formula & space group & system & theory & remark & result \\
\hline
TaZrVN3 & P3 & - & r²SCAN & - & electron-phonon resistivity at 300 K 60 uOhm cm \\
MnSnN2 & I-42d & on the lattice of ZnSnN2 & GGA-PBEsol & - & net magnetization 1.2 μB per atom \\
PoTeSe4 & C2 & - & rVV10 & - & electron effective mass m* 0.08 m_e \\
ordered Ti₂Ge₀.₅Si₀.₅C & P6̄m2, #187 & - & GGA-PBEsol & - & mean atomic volume 13 Å³ per atom \\
ordered Sn₀.₅Ge₀.₅ & Imm2, #44 & - & PET-MAD-S 1.6+D3(BJ) (machine-learned potential) & without LO-TO splitting & highest phonon wavenumber at q = 0 (without LO–TO splitting) 250 cm-1 \\
AuFeSc₂C & P4/mmm, #123 & 4 GPa & PBEsol+DMFT & - & maximum long-time d-shell magnetic moment in the paramagnetic phase 0.408 μ_B; maximum short-time (τ = 0) d-shell moment 1.799 μ_B; quasiparticle mass renormalisation 1.339 \\
RhZrSc₄ & P4/mmm, #123 & - & r²SCAN & - & density 4.689 g/cm³; mean nearest-neighbor separation 2.975 angstrom; a-axis lattice constant 3.257 angstrom; c 12.48 angstrom; average Sc-site bond length (first coordination sphere) 3.208 angstrom \\
Co₃PtRu₂Ta₂ & C2/m, #12 & - & DFT-LDA & - & mean atomic volume 13 Å³ per atom \\